crystal & space group & case & method & volume [Å³ per atom] \\
\hline
trigonal CdMn$_{3}$SeS$_{3}$ & No. 156 & - & r2SCAN & 23 \\
monoclinic Rb$_{2}$Si$_{2}$O$_{5}$ & No. 15 & - & PBEsol & 17 \\
FeB-type HfB & No. 62 & - & r2SCAN & 13 \\
trigonal MoTe$_{3}$O$_{9}$ & No. 159 & - & r2SCAN+rVV10 & 14 \\
tetragonal MgBeSe$_{2}$ & No. 122 & - & r2SCAN & 21 \\
rhombohedral ScHfN$_{2}$ & No. 166 & - & r2SCAN & 11 \\
orthorhombic CsYCoS$_{3}$ & No. 63 & - & r2SCAN+rVV10 & 26 \\
LiMgPtCd & F-43m & - & r2SCAN+rVV10 & 16 \\
TiSnO3 & R-3c & - & r2SCAN+rVV10 & 12 \\
triclinic CH$_{2}$O$_{2}$F$_{2}$·HF & No. 2 & - & r2SCAN+rVV10 & 9 \\
Co2MoTe6 & P-31m & - & r2SCAN & 23 \\
hexagonal Re$_{3}$N & No. 187 & - & r2SCAN & 12 \\
monoclinic Hg$_{2}$Ni$_{3}$TeO$_{8}$ & No. 12 & - & r2SCAN+U & 14 \\
tetragonal LiThRh$_{2}$ & No. 123 & - & PBEsol & 17 \\
hexagonal ZrTaB$_{4}$ & No. 191 & spin-unpolarized & r2SCAN & 10 \\
CrVO2ClF & I4/m & - & r2SCAN+U & 14 \\